First-principles data

harmonic transition-state theory on rev-vdW-DF2 gives cyclo[C(CHCH3)CHCHCHCH]_ad + O_ad → cyclo[C(CHCH2)CHCHCHCH]_ad + OH_ad on the (110) surface of Mo (remark: this method missed its lab check on barriers) a log10 of the forward rate constant in s⁻¹ (200 °C, per site at unit coverages) of 2.3, a log10 of the forward rate constant in s⁻¹ (300 °C, per site at unit coverages) of 4.1, a log10 of the forward rate constant in s⁻¹ (400 °C, per site at unit coverages) of 5.4 and a log10 of the backward rate constant in s⁻¹ (300 °C, per site at unit coverages) of 7.3.
harmonic transition-state theory on RPBE//rev-vdW-DF2 gives the reaction Ru(EtCp)2* → Ru(cyclo[C(CHCH3)CHCHCHCH])(EtCp)* + H* on Ru(0001) precovered with 7.5 NH per nm² (1.59 nm² cell) (remark: may be too fast, as any rise to the separated fragments isn't counted; the reactant is unbound in this method, so this means little) a log10 of the forward rate constant in s⁻¹ (200 °C) of -6.9, a log10 of the forward rate constant in s⁻¹ (300 °C) of -3.5 and a log10 of the forward rate constant in s⁻¹ (400 °C) of -1.1.